Simulation summary

| crystal | symmetry | system | theory | remark | result |
|---|---|---|---|---|---|
| Zn3Fe13 | Amm2 | (001)-oriented surface | r²SCAN | - | surface energy 2.1 J m⁻² |
| In2TiMg | P4/mmm | - | r2SCAN+rVV10 | - | shear modulus 53 GPa; Young's modulus (Y) 129 GPa |
| Co(SCN)2 | C2/m | - | time-dependent r2SCAN | - | main EELS peak energy (TDDFT) 20.4 eV |
| Sn2Ni2Mg | P-3m1 | - | r²SCAN | - | heat of formation -0.2 eV per atom |
| AlPtLu | Pnma | - | the Boltzmann equation for a metal (r2SCAN, scaled by Ziman's formula, with PBEsol's spin-orbit correction) | - | electrical resistivity due to phonon scattering at 77 K in the Ziman approximation, using r2SCAN with any correction for spin-orbit interaction 5.79 micro-ohm cm |
| NaTlNiF6 | P-31c | - | HSE06 | without scattering by spins | a-axis lattice thermal conductivity at 300 K (BTE, HSE06) 1.85 W/m·K; lattice thermal conductivity along the b axis at 300 K from the Boltzmann transport equation with HSE06 1.85 W/m·K; component of the lattice thermal conductivity tensor along c at 300 K (DFT-HSE06, BTE) 0.81 W/m·K; orientation-averaged phonon thermal conductivity at 300 K excluding phonon-isotope scattering (BTE with the HSE06 hybrid functional) 1.51 W/m·K; largest principal value of the lattice thermal conductivity tensor at 300 K (HSE06, phonon BTE) 1.85 W/m·K |
| RuCuAg2O4 | P2/m | - | r2SCAN+U | without scattering by spins | lattice thermal conductivity along the a axis at 300 K from the Boltzmann transport equation with r2SCAN+U 3.51 W/m·K; κ_lat,b (300 K, BTE, r²SCAN+U) 5.15 W/m·K; lattice thermal conductivity along the c axis at 300 K (BTE, r2SCAN+U) 7.32 W/m·K; maximum directional κ_L at 300 K from the r2SCAN+U phonon Boltzmann transport equation 7.32 W/m·K; directionally averaged isotopically pure lattice thermal conductivity κ_lat at 300 K from the Boltzmann transport equation with r²SCAN+U 5.25 W/m·K |
| CrAgO4 | P-1 | - | r2SCAN+U | - | heat of formation -1.1 eV per atom |
| MnK2Se2 | Ibam | - | r2SCAN+rVV10 | - | shear modulus 11 GPa; Young's modulus (Y) 28 GPa |
| lithium metatantalate | Pnma | - | r2SCAN with the gap of HSE06, with independent particles | - | max. principal RI (λ = 532 nm) 2.28 |
| BaAgGa6 | P4/mmm | - | phonons alone in r2SCAN, at 300 K | - | r2SCAN electron mean free path at 300 K 7.3 nm |
| InZn3CuS5 | C2221 | temperature: 300 | Boltzmann equation in the hybrid HSE06 | - | average κ_L at 300 K (HSE06, BTE) 12.20 W/m·K; HSE06 Boltzmann-transport lattice thermal conductivity κ_l along the poorest-conducting direction at 300 K 10.74 W/m·K; κ_L anisotropy (max/min) at 300 K from the HSE06 phonon BTE 1.24; mean relative phonon linewidth at 300 K (HSE06) 1.9 % |
| Sn2Zn2SbAs3 | C2 | (31-1)-oriented surface | r2SCAN+rVV10 | - | surface energy 0.7 J m⁻² |
| chalcopyrite BeSnAs2 | I-42d | - | r²SCAN | - | theoretical density 5.18 g/cm³; energy relative to the most stable decomposition products -72 meV/atom |
| CdZn3Se4 | Pmn21 | - | r2SCAN's bands fitted to HSE06's (with spin-orbit coupling) | - | HSE06 band gap of the underlying bands, including spin–orbit coupling 1.98 eV |
| Hg2GeSiP4 | I-4 | temperature: 300, grain: 1 | Boltzmann equation in r2SCAN+rVV10 | - | κ_l,avg (300 K, phonon BTE, r2SCAN) 2.67 W/m·K; lowest principal lattice thermal conductivity at 300 K from the phonon Boltzmann equation with r2SCAN force constants 2.37 W/m·K; ratio of κ_L in the most conductive direction to that in the least conductive at 300 K (Boltzmann transport, r²SCAN) 1.19; mean phonon Γ/ω at 300 K (r2SCAN BTE) 1.19 %; ratio of coherence conductivity κ_c to total lattice thermal conductivity κ_L at 300 K (BTE with the r2SCAN functional) 2.15 %; orientationally averaged lattice thermal conductivity κ_lat for 1 nm grains at 300 K from the Boltzmann transport equation with r2SCAN 0.282 W/m·K |